Computed values

1. gas-phase reaction cyclo[CH(SiI3)CHCHCHCH] → Cp + SiI3: ωB97M(2)//PBE0-D3(BJ) (remark: not checked against measurements) molar reaction enthalpy at 298 K 294.6 kJ/mol
2. bimolecular gas-phase exchange BCl3 + AlH(CH3)2 → BHCl2 + Al(CH3)2Cl: ωB97M-V//ωB97X-D3(BJ) (remark: not checked against measurements) ΔH of reaction at 298 K -98.9 kJ/mol, molar Gibbs energy change on reaction at 100 °C and a pressure of 1 bar -102.7 kJ/mol, molar Gibbs energy change on reaction at 200 °C and a pressure of 1 bar -103.5 kJ/mol, molar Gibbs energy change on reaction at 300 °C and a pressure of 1 bar -104.3 kJ/mol, molar Gibbs energy change on reaction at 400 °C and a pressure of 1 bar -105.0 kJ/mol
3. the gas-phase reaction SiBrI3 → SiBrI + I2: CCSD(T)//PBE0-D3(BJ) (remark: not checked against measurements) molar reaction enthalpy at 298 K 278.9 kJ/mol
4. gas-phase reaction W(NtBu)2(OtBu)2 → W(NtBu)2(OH)(OtBu) + Me2C=CH2: ωB97M(2)//PBE0-D3(BJ) (remark: not checked against measurements) enthalpy change of the reaction at 298 K 80.8 kJ/mol
5. gas-phase reaction AlH2(EtCp) → AlH2 + EtCp: ωB97M-V//PBE0-D3(BJ) (remark: not checked against measurements) molar reaction enthalpy at 298 K 345.5 kJ/mol
6. gas-phase reaction NbCl3 → NbCl2 + Cl: r2SCAN+rVV10//PBE0-D3(BJ) (remark: not checked against measurements) molar reaction enthalpy at 298 K 428.9 kJ/mol
7. gas-phase reaction GeH3Cl → GeH2 + HCl: r2SCAN-D4//PBE0-D3(BJ) (remark: not checked against measurements) enthalpy change of the reaction at 298 K 228.9 kJ/mol
8. homogeneous gas-phase protolytic reaction between NbF5 and H2O2 producing Nb(OOH)F4 and HF: PBE0-D3(BJ)//ωB97X-D3(BJ) (remark: the same calculation in ωB97M-V missed its lab check on transition metals' reaction enthalpies) ΔH of reaction at 298 K 9.0 kJ/mol
9. gas-phase reaction MoBr4 + NH3 → MoBr3(NH2) + HBr: r2SCAN-D4//PBE0-D3(BJ) (remark: not checked against measurements) enthalpy change of the reaction at 298 K 60.8 kJ/mol
10. gas-phase reaction Ge(OEt)4 → GeH(OEt)3 + MeCHO: r2SCAN-D4//PBE0-D3(BJ) (remark: not checked against measurements) enthalpy change of the reaction at 298 K 110.1 kJ/mol
11. the gas-phase ligand exchange WO2Cl2 + Al(CH3)3 → WO2(CH3)Cl + Al(CH3)2Cl: r2SCAN-D4//ωB97X-D3(BJ) (remark: not checked against measurements) ΔH of reaction at 298 K -51.2 kJ/mol
12. gas-phase reaction In(OiPr) → InH + Me2CO: ωB97M-V//PBE0-D3(BJ) (remark: not checked against measurements) enthalpy change of the reaction at 298 K 144.1 kJ/mol, reaction Gibbs energy, Δ_rG, at T = 298 K and p = 1 bar 101 kJ/mol, reaction Gibbs energy, Δ_rG, at T = 500 K and p = 1 bar 71 kJ/mol, reaction Gibbs energy, Δ_rG, at T = 700 K and p = 1 bar 41 kJ/mol
13. gas-phase reaction HfCpCl3 + Si(NH2)4 → Hf(NH2)CpCl2 + SiCl(NH2)3, second reactant: a molecular model of an amino group; surface modeled: silicon nitride: CCSD(T)//ωB97X-D3(BJ) (remark: not checked against measurements; the pair has a much lower bound form, so the molecule may stay on the site instead) ΔH of reaction at 298 K 43.9 kJ/mol
14. gas-phase reaction RhCl(CO)2 → RhCl(CO) + CO: r2SCAN-D4//PBE0-D3(BJ) (remark: not checked against measurements; spin-orbit coupling is treated only roughly) molar reaction enthalpy at 298 K 223.0 kJ/mol
15. gas-phase reaction Al(EtCp)(CH3)2 → AlH(CH3)2 + cyclo[C(CHCH3)CHCHCHCH]: ωB97M-V//PBE0-D3(BJ) in PySCF (remark: this method missed its lab check) molar reaction enthalpy at 298 K 185.9 kJ/mol
16. gas-phase reaction HfCp2Cl2 → HfCpCl2 + Cp: r2SCAN+rVV10//PBE0-D3(BJ) (remark: not checked against measurements) molar reaction enthalpy at 298 K 365.9 kJ/mol
17. gas-phase reaction HF + Si(OCH3)(OSiH3)3 → Si(OH)(OSiH3)3 + CH3F, second reactant: a molecular model of a methoxy group; surface modeled: silica: r2SCAN-D4//ωB97X-D3(BJ) (remark: not checked against measurements) ΔH of reaction at 298 K -3.8 kJ/mol
18. gas-phase reaction Rh(EtCp)(cod) → Rh(cyclo[C(CH2)CHCHCHCH])(cod) + CH3, cod: 1,5-cyclooctadiene: optB88-vdW//PBE0-D3(BJ) (remark: not checked against measurements) molar reaction enthalpy at 298 K 304.2 kJ/mol
19. homogeneous gas-phase protolytic reaction between InCl3 and CH3OH producing In(CH3O)Cl2 and HCl: CCSD(T)//ωB97X-D3(BJ) ΔH of reaction at 298 K 75.0 kJ/mol
20. gas-phase reaction Al(CH3CH(CH2)CH3)2(N(CH3)2) → Al(CH3CH(CH2)CH3)2 + N(CH3)2: ωB97M(2)//PBE0-D3(BJ) (remark: not checked against measurements) molar reaction enthalpy at 298 K 404.6 kJ/mol
21. gas-phase reaction RhCl(CO)2 → Rh(CO)2 + Cl: RPBE//PBE0-D3(BJ) (remark: not checked against measurements) molar reaction enthalpy at 298 K 340.9 kJ/mol
22. gas-phase reaction SeBr2 + NH3 → SeBr(NH2) + HBr: ωB97M-V//PBE0-D3(BJ) (remark: not checked against measurements) enthalpy change of the reaction at 298 K 27.2 kJ/mol, reaction Gibbs energy, Δ_rG, at T = 298 K and p = 1 bar 28 kJ/mol, reaction Gibbs energy, Δ_rG, at T = 500 K and p = 1 bar 28 kJ/mol, reaction Gibbs energy, Δ_rG, at T = 700 K and p = 1 bar 28 kJ/mol
23. the gas-phase reaction Al(dmap)(CH3)2 → Al(dmap)(CH3) + CH3, dmap: 1-dimethylamino-2-propoxide: CCSD(T)//PBE0-D3(BJ) (remark: not checked against measurements) molar reaction enthalpy at 298 K 360.4 kJ/mol
24. gas-phase reaction Se(OiPr)2 + NH3 → Se(NH2)(OiPr) + iPrOH: ωB97M-V//PBE0-D3(BJ) (remark: not checked against measurements) enthalpy change of the reaction at 298 K -1.0 kJ/mol, reaction Gibbs energy, Δ_rG, at T = 298 K and p = 1 bar -13 kJ/mol, reaction Gibbs energy, Δ_rG, at T = 500 K and p = 1 bar -23 kJ/mol, reaction Gibbs energy, Δ_rG, at T = 700 K and p = 1 bar -33 kJ/mol
25. gas-phase reaction PMe3 + NH3 → PMe2(NH2) + CH4: ωB97M-V//PBE0-D3(BJ) (remark: not checked against measurements) enthalpy change of the reaction at 298 K -22.7 kJ/mol, reaction Gibbs energy, Δ_rG, at T = 298 K and p = 1 bar -24 kJ/mol, reaction Gibbs energy, Δ_rG, at T = 500 K and p = 1 bar -26 kJ/mol, reaction Gibbs energy, Δ_rG, at T = 700 K and p = 1 bar -27 kJ/mol
26. the gas-phase reaction CoCp(cod) + H2 → CoH(cod) + CpH, cod: 1,5-cyclooctadiene: CCSD(T)//PBE0-D3(BJ) (remark: not checked against measurements; a ground state's spin is unsure) enthalpy change of the reaction at 298 K 282.9 kJ/mol
27. gas-phase reaction Al(N(CH3)2)2(hfac) → Al(N(CH3)2)(hfac) + N(CH3)2, hfac: hexafluoroacetylacetonate: r2SCAN-D4//PBE0-D3(BJ) (remark: not checked against measurements) molar reaction enthalpy at 298 K 271.0 kJ/mol
28. the gas-phase reaction CH2CHCHCH2 → CH2CHCHCH + H: optB88-vdW//PBE0-D3(BJ) (remark: not checked against measurements) molar reaction enthalpy at 298 K 459.0 kJ/mol
29. gas-phase reaction AlH(N(CH3)2)2 → AlH(N(CH3)2) + N(CH3)2: optB88-vdW//PBE0-D3(BJ) (remark: not checked against measurements) molar reaction enthalpy at 298 K 358.5 kJ/mol
30. gas-phase reaction CH3C(CH3)C(CH3)CH3 → CH3C(CH2)C(CH3)CH3 + H: optB88-vdW//PBE0-D3(BJ) (remark: not checked against measurements) molar reaction enthalpy at 298 K 344.7 kJ/mol
31. gas-phase reaction BiCl3 + HF → BiFCl2 + HCl: CCSD(T)//PBE0-D3(BJ) (remark: not checked against measurements) enthalpy change of the reaction at 298 K 33.5 kJ/mol
32. the gas-phase ligand exchange Hf(N(CH3)2)4 + BH3 → HfH(N(CH3)2)3 + BH2N(CH3)2: PBE0-D3(BJ)//ωB97X-D3(BJ) (remark: not checked against measurements) ΔH of reaction at 298 K -76.6 kJ/mol